* reaction Ti(N(CH3)2)2Cl* → Ti(N(CH3)2)Cl* + N(CH3)2* on Al-terminated Al3Ti(110): optB88-vdW//rev-vdW-DF2 (remark: the same calculation in rev-vdW-DF2 missed its lab check) activation energy from the adsorbed reactant 0.84 eV